Compound & Symmetry & Theory & Result & experiment \\
\hline
trigonal potassium thallium chromium oxide K3TlCr2O8 & P-3m1, trigonal & r2SCAN meta-GGA & energy offset between the first and second valence bands 0.58 eV & - \\
orthorhombic TaRhCu intermetallic & Imm2, orthorhombic & r2SCAN meta-GGA & imaginary part of the interband dielectric function at 0.5 eV 18; imaginary part of the interband dielectric function at 0.75 eV 16; imaginary part of the interband dielectric function at 1 eV 16; imaginary part of the interband dielectric function at 1.25 eV 25; imaginary part of the interband dielectric function at 1.5 eV 28; imaginary part of the interband dielectric function at 2 eV 19 & - \\
monoclinic W2Co3Rh3 intermetallic & Pm, monoclinic & r2SCAN meta-GGA & n(W 5d) per atom summed over filled states 4.9; occupied W 5d band center relative to the Fermi level -3.44 eV; n(Co 3d) per atom summed over filled states 7.7; occupied Co 3d band center relative to the Fermi level -2.42 eV; n(Rh 4d) per atom summed over filled states 8.2; occupied Rh 4d band center relative to the Fermi level -3.51 eV & - \\
monoclinic sodium thallium osmium bromide Na2TlOsBr8 & P2/m, monoclinic & r2SCAN+rVV10 & in-plane effective electron mass m*e,∥ 0.66 mₑ; electron density-of-states effective mass 2.1 mₑ; effective density of states in the conduction band at 300 K 7.6e+19 cm^-3; spacing of the two lowest conduction bands in the spin channel of the CBM 0.10 eV; valence-band hole effective mass 6.8 mₑ; in-plane hole effective mass 7.9 mₑ & - \\
triclinic NiV5(PO4)6 & P1, triclinic & r2SCAN+U & magnetic moment on the nickel atom -1.72 μ_B & - \\
Ca2MgRh4Ge3 & P-4m2 & r2SCAN meta-GGA & unscreened free-electron (Drude) plasma energy 3.84 eV; minimum unscreened plasma energy over polarizations 3.77 eV; energy of the lowest-lying plasmon 14.76 eV; localized surface plasmon resonance quality factor −ε1/ε2 at 633 nm 0.21; total solar absorptance of an opaque surface 40 %; luminous transmittance of a 10 nm thick film 27 % & - \\
monoclinic Au3GeSb & C2/m, monoclinic & r2SCAN meta-GGA & imaginary part of the interband dielectric function at 0.5 eV 80; imaginary part of the interband dielectric function at 0.75 eV 51; imaginary part of the interband dielectric function at 1 eV 38; imaginary part of the interband dielectric function at 1.25 eV 38; imaginary part of the interband dielectric function at 1.5 eV 34; imaginary part of the interband dielectric function at 2 eV 28 & - \\
monoclinic strontium calcium lanthanum selenide SrCaLa2Se4 & P2/m, monoclinic & r2SCAN+rVV10 & rigidity modulus 35.2 GPa; elastic modulus (E) 88.8 GPa; ν 0.26; volumetric mass density 5.36 g/cm^3; bulk modulus −V(∂P/∂V) 61.5 GPa; universal elastic anisotropy (AU) 1.7 & - \\
tetragonal Sr2In5Al3 intermetallic & P-4m2, tetragonal & r2SCAN meta-GGA & CIE 1976 lightness 82; CIE a* 2; b* value -7; C* 7 & - \\
CsK(ClO4)2 & R-3m & r2SCAN meta-GGA & in-plane (ab) hole effective mass 18 mₑ; hole effective mass along c 15 mₑ & - \\
tetragonal strontium lead chloride Sr2PbCl6 & P42/mnm, tetragonal & r2SCAN+rVV10 & minimum strontium–chlorine bond distance d_min 2.87 Å; minimum lead–chlorine bond distance d_min 2.88 Å & - \\
La2YPd4Ge3 & P-4m2 & r2SCAN meta-GGA & plasma frequency ωp 3.51 eV; square root of the mean-square Fermi velocity 3.67 ×10⁵ m/s; interconnect figure of merit ρλ 16.0 ×10⁻¹⁶ Ω m²; smallest intraband plasma frequency 2.79 eV; maximum plasma energy ħω_p 3.82 eV; ρλ product along the best axis 13.2 ×10⁻¹⁶ Ω m² & - \\
monoclinic Pd2Au6Al intermetallic & C2/m, monoclinic & r2SCAN meta-GGA & mean Pd Bader volume 17.1 Å^3; mean Au Bader volume 18.2 Å^3; mean Al Bader volume 5.7 Å^3 & - \\
trigonal Ac2GeI2 & P-3m1, trigonal & r2SCAN+rVV10 shifted to the HSE06 gap & refractive index in the long-wavelength limit 3.07; ε∞ 9.43; refractive index at a wavelength of 589 nm 2.46; birefringence Δn at long wavelengths 0.553; refractive-index anisotropy at 589 nm 0.872; direct absorption onset at α = 1 μm⁻¹ 0.84 eV & - \\
tetragonal La8O8Te3Se & P4/mmm, tetragonal & r2SCAN meta-GGA & rigidity modulus 25.2 GPa; elastic modulus (E) 67.7 GPa; ν 0.34; volumetric mass density 6.41 g/cm^3; bulk modulus −V(∂P/∂V) 71.5 GPa; universal elastic anisotropy (AU) 5.5 & - \\
trigonal thallium manganese gallium fluoride TlMnGaF6 & P312, trigonal & HSE06 hybrid DFT & theoretical lowest direct bandgap 5.17 eV; theoretical band gap in the presence of spin-orbit coupling 4.92 eV & - \\
Sc2S3 & C2/c & r2SCAN meta-GGA & bulk modulus 65 GPa & - \\
monoclinic Nd2Te4O11 & C2/c, monoclinic & r2SCAN meta-GGA & rigidity modulus 36.2 GPa; elastic modulus (E) 88.9 GPa; ν 0.23; volumetric mass density 6.15 g/cm^3; bulk modulus −V(∂P/∂V) 49.5 GPa; universal elastic anisotropy (AU) 1.0 & - \\
orthorhombic Mg3Hf2In3 intermetallic & Pmmm, orthorhombic & r2SCAN meta-GGA & electronic density of states at the Fermi level N(EF) 0.35 per eV per atom & - \\
CsNiCl3 & P63/mmc & r2SCAN+U+rVV10 & asymptotic Curie temperature -18 K & Curie-Weiss temperature -69 K (magnetic susceptibility) \\
tetragonal MgTi intermetallic & P4/nmm, tetragonal & r2SCAN meta-GGA & nearest-neighbour spacing d(Ti–Ti) 2.81 Å; nearest-neighbour spacing d(Mg–Mg) 2.88 Å & - \\
monoclinic Na2CoGeO4 & Pc, monoclinic & r2SCAN+U shifted to the HSE06 gap & refractive index in the long-wavelength limit 1.69; ε∞ 2.85; refractive index at a wavelength of 589 nm 1.72; birefringence Δn at long wavelengths 0.010; refractive-index anisotropy at 589 nm 0.012; νd 32 & - \\
tetragonal Ni(VO)2(PO4)2·4H2O & I4/m, tetragonal & r2SCAN+U & stiffness matrix element C11 162 GPa; stiffness matrix element C12 52.7 GPa; stiffness matrix element C13 41.7 GPa; stiffness matrix element C33 129 GPa; stiffness matrix element C44 21.1 GPa; stiffness matrix element C66 40.5 GPa & - \\
KNbV2O8 & Pnma & r2SCAN shifted to the HSE06 gap & index of refraction along a at a wavelength of 589 nm 2.14; refractive index for 589 nm light polarised parallel to the b-axis 2.12; RI at 589 nm (along c) 2.15 & - \\